Computed values

formula, space group, functional, cell volume per atom [Å3/atom]
Tc₂Ba₃O₉, #166, r²SCAN, 13.9
CaAl4Si2O10(OH)2, Cc, r²SCAN, 10.2